DFT results

* second transition state of Al-O bond breaking during aqueous etching of Al2O3 with HCl (modeled by the AlCl2(H2O)-OAl(OH)2(H2O) cluster), 3 further explicit waters, etchant at 1 mol/L, its parts already together, a path on which the metal first binds the new group; at this point: Al-O breaks: ωB97M-V/SMD//B3LYP-D4 Al-O Wiberg bond order (bond to the leaving group) 0.08, intrinsic atomic orbital charge on the central Al 1.08 e, intrinsic atomic orbital charge on the leaving O -0.97 e